MACE-MPA-0 (machine-learned potential) run on MgInAlO4 (Imma, no. 74), point defect V_O⁰ (next to 2 Al, 1 In and 1 Mg), supercell size: 28 atoms, reference: pure elements finished: energy of formation = 5.39 eV